Calculated properties

Task: estimate the r2SCAN+rVV10 result for one Xe atom in p-OSG (SiCOH) with 2 CH3 per 3 Si (cell composition Si27C18O45H54) (at the bottleneck of one simulation cell, centered 2.39 Å from the nearest atom of the unperturbed glass, shortest guest–host contact Xe···H 3.01 Å) (remark: not checked against measurements; the glass is a bond-switching model; the gas only turns or shifts at the saddle; one of the path's saddles is unconfirmed, so the barrier may be too low; the top is approximate, as no saddle converged).
Answer: energy barrier for permeation from the gas phase to the highest saddle point on the most favourable path through the glass -0.04 eV, percolation barrier for diffusion through the glass, measured from the deepest site 0.22 eV and zero-point energy correction to the permeation barrier 0.01 eV

Q: What does r2SCAN+rVV10 give for one triplet O2 molecule in SiO2 (amorphous) (remark: a learned potential made the glass; the search can miss sites where the gas takes an electron or reacts)?
A: The median E_a for permeation (highest transition state on the easiest route through the glass vs. the free gas, n = 5 cells) is 0.45 eV, the permeation barrier height ΔE‡ + ΔZPE (highest point of the easiest path through the glass minus the free gas, median of 5 cells) is 0.50 eV, the median diffusion barrier over 5 cells (highest point on the lowest-barrier path through the glass, relative to the lowest-energy site) is 0.75 eV and the E_diff incl. ZPE (top of easiest path through the glass vs. lowest site, median of 5 cells) is 0.78 eV.

Q: What does rev-vdW-DF2 on r2SCAN+rVV10 geometries give for one H2 molecule in organosilicate glass (SiCOH) with CH2 as a quarter of its bridges (modelled as Si32C16O48H32) (at one cell's bottleneck, in a ring of 9 Si, 1 C and 8 O atoms, centred 2.17 Å from the nearest atom of the undisturbed glass, closest contact H to H 2.06 Å) (remark: not checked against measurements; the glass is a bond-switching model)?
A: The energy barrier for permeation from the gas phase to the highest saddle point on the most favourable path through the glass is 0.38 eV and the percolation barrier for diffusion through the glass, measured from the deepest site is 0.53 eV.

Q: What does r2SCAN on r2SCAN+rVV10 geometries give for one CO2 molecule in a-SiBCN containing 8 at.% H (Si28B24N54C8H10 cell) (bottleneck in one cell, ring of 7 Si + 4 B + 1 C + 10 N, center 2.17 Å from the closest atom of the pristine glass, closest contact d(O–H) = 2.05 Å) (remark: not checked against measurements; the glass is a bond-switching model; for the intact gas, which may also react with the glass)?
A: The energy barrier for permeation from the gas phase to the highest saddle point on the most favourable path through the glass is 1.20 eV and the percolation barrier for diffusion through the glass, measured from the deepest site is 1.40 eV.

Task: estimate the rev-vdW-DF2 on r2SCAN+rVV10 geometries result for one Kr atom in PSG with a 1:8 P:Si atomic ratio (modeled as Si32P4O74) (at one supercell's bottleneck, ringed by 9 Si and 9 O atoms and centred 1.37 Å from the nearest atom of the empty host, with a closest Kr–O contact of 2.73 Å) (remark: not checked against measurements; the glass is a bond-switching model).
Answer: energy barrier for permeation from the gas phase to the highest saddle point on the most favourable path through the glass 1.58 eV and percolation barrier for diffusion through the glass, measured from the deepest site 1.88 eV

Q: What does PBE0-D3(BJ) on r2SCAN+rVV10 geometries give for one Ne atom in borophosphosilicate glass with three B and two P to 14 Si (modelled as Si28B6P4O75) (at one cell's bottleneck, in a ring of 5 Si, 1 B, 1 P and 7 O atoms, centred 2.04 Å from the nearest atom of the undisturbed glass, closest contact Ne to O 2.45 Å) (remark: not checked against measurements; the glass is a bond-switching model; the top is approximate, as no saddle converged)?
A: The energy barrier for permeation from the gas phase to the highest saddle point on the most favourable path through the glass is 0.38 eV and the percolation barrier for diffusion through the glass, measured from the deepest site is 0.46 eV.

Task: estimate the r2SCAN+rVV10 result for one N2 molecule in Si4O5N2 (amorphous) (at one cell's bottleneck, in a ring of 6 Si, 3 N and 3 O atoms, centred 2.06 Å from the nearest atom of the undisturbed glass, closest contact N to N 2.38 Å) (remark: not checked against measurements; a learned potential made the glass).
Answer: energy barrier for permeation from the gas phase to the highest saddle point on the most favourable path through the glass 2.65 eV, percolation barrier for diffusion through the glass, measured from the deepest site 2.76 eV and zero-point energy correction to the permeation barrier 0.08 eV

Q: What does r2SCAN on r2SCAN+rVV10 geometries give for one HF molecule in hydrogenated amorphous silicon carbon nitride (SiCN:H) with 39 at.% H (model composition Si36N22C28H54) (at the bottleneck of one simulation cell, centered 1.35 Å from the nearest atom of the unperturbed glass, shortest guest–host contact H···N 1.97 Å) (remark: not checked against measurements; the glass is a bond-switching model; for the intact gas, which may also react with the glass; what the saddle joins is unconfirmed; the barrier is only a lower bound for its path; a lower path may be missing)?
A: The energy barrier for permeation from the gas phase to the highest saddle point on the most favourable path through the glass is 0.61 eV and the percolation barrier for diffusion through the glass, measured from the deepest site is 1.34 eV.

Task: estimate the rev-vdW-DF2 on r2SCAN+rVV10 geometries result for one HCl molecule in hydrogenated amorphous silicon carbide (SiC:H) with 42% H (modelled as Si40C44H60) (at one cell's bottleneck, centred 1.82 Å from the nearest atom of the undisturbed glass, closest contact H to H 1.23 Å) (remark: not checked against measurements; the glass is a bond-switching model; for the intact gas, which may also react with the glass; a lower path may be missing).
Answer: energy barrier for permeation from the gas phase to the highest saddle point on the most favourable path through the glass 1.29 eV and percolation barrier for diffusion through the glass, measured from the deepest site 1.57 eV

Q: What does rev-vdW-DF2 on r2SCAN+rVV10 geometries give for one triplet O2 molecule in HfSiO4 (amorphous) (one simulation cell's bottleneck, Hf3Si4O7 ring, centered 1.56 Å from the closest atom of the pristine glass, closest contact O···O = 2.44 Å) (remark: not checked against measurements; a learned potential made the glass; the search can miss sites where the gas takes an electron or reacts)?
A: The energy barrier for permeation from the gas phase to the highest saddle point on the most favourable path through the glass is 1.53 eV and the percolation barrier for diffusion through the glass, measured from the deepest site is 1.79 eV.

Q: What does rev-vdW-DF2 on r2SCAN+rVV10 geometries give for one NO molecule in a-C:H with a hydrogen content of 36 at.% (simulation cell C96H54) (at the bottleneck of one cell, 17-membered C ring, centered 1.46 Å from the nearest atom of the unperturbed glass, shortest contact N–H 1.98 Å) (remark: not checked against measurements; the glass is a bond-switching model; the search can miss sites where the gas takes an electron or reacts; a lower path may be missing)?
A: The energy barrier for permeation from the gas phase to the highest saddle point on the most favourable path through the glass is 1.39 eV and the percolation barrier for diffusion through the glass, measured from the deepest site is 1.68 eV.

Q: What does r2SCAN on r2SCAN+rVV10 geometries give for one He atom in Ga2O3 (amorphous) (at one supercell's bottleneck, ringed by 5 Ga and 5 O atoms and centred 1.43 Å from the nearest atom of the empty host, with a closest He–O contact of 2.12 Å) (remark: not checked against measurements; a learned potential made the glass; bonds of the glass change)?
A: The energy barrier for permeation from the gas phase to the highest saddle point on the most favourable path through the glass is 1.61 eV and the percolation barrier for diffusion through the glass, measured from the deepest site is 1.55 eV.

Task: estimate the rev-vdW-DF2 on r2SCAN+rVV10 geometries result for one CH4 molecule in organosilicate glass (SiCOH) with one methyl group to three Si (modelled as Si30C10O55H30) (at one cell's bottleneck, centred 1.53 Å from the nearest atom of the undisturbed glass, closest contact H to H 2.12 Å) (remark: not checked against measurements; the glass is a bond-switching model; a lower path may be missing).
Answer: energy barrier for permeation from the gas phase to the highest saddle point on the most favourable path through the glass 0.80 eV and percolation barrier for diffusion through the glass, measured from the deepest site 1.07 eV

Task: estimate the PBE0-D3(BJ) on r2SCAN+rVV10 geometries result for one Ar atom in amorphous Si2N2O (at one cell's bottleneck, in a ring of 6 Si, 2 N and 4 O atoms, centred 1.97 Å from the nearest atom of the undisturbed glass, closest contact Ar to N 2.38 Å) (remark: not checked against measurements; a learned potential made the glass).
Answer: energy barrier for permeation from the gas phase to the highest saddle point on the most favourable path through the glass 3.71 eV and percolation barrier for diffusion through the glass, measured from the deepest site 3.98 eV

Task: estimate the r2SCAN+rVV10 result for one NO molecule in H-free amorphous silicon oxycarbide with 9 at.% C (Si42C10O64 model) (closest guest–host pair N···O at 2.46 Å, in one cell's bottleneck, bounded by a ring of 10 Si, 1 C and 9 O and centred 2.35 Å from the nearest atom of the glass without the guest) (remark: not checked against measurements; the glass is a bond-switching model; the search can miss sites where the gas takes an electron or reacts).
Answer: energy barrier for permeation from the gas phase to the highest saddle point on the most favourable path through the glass 0.27 eV, percolation barrier for diffusion through the glass, measured from the deepest site 0.65 eV and zero-point energy correction to the permeation barrier 0.05 eV

Q: What does r2SCAN on r2SCAN+rVV10 geometries give for one N2 molecule in non-crystalline SiO2 with 1 mol of OH per 6 mol of Si (simulation cell Si36O75H6) (bottleneck site of one supercell, within a ring formed by 7 Si and 7 O atoms, centred 2.06 Å from the closest atom of the undistorted network, shortest contact N···H = 2.26 Å) (remark: not checked against measurements; the glass is a bond-switching model)?
A: The energy barrier for permeation from the gas phase to the highest saddle point on the most favourable path through the glass is 1.71 eV and the percolation barrier for diffusion through the glass, measured from the deepest site is 1.79 eV.

Task: estimate the r2SCAN on r2SCAN+rVV10 geometries result for one H2 molecule in threefold-coordinated (sp²) amorphous BN (at the bottleneck of one simulation cell, centered 1.6 Å from the nearest atom of the unperturbed glass, shortest guest–host contact H···N 1.50 Å) (remark: not checked against measurements; the glass is a bond-switching model; for the intact gas, which may also react with the glass; the gas reacts beyond the saddle).
Answer: energy barrier for permeation from the gas phase to the highest saddle point on the most favourable path through the glass 2.31 eV and percolation barrier for diffusion through the glass, measured from the deepest site 2.36 eV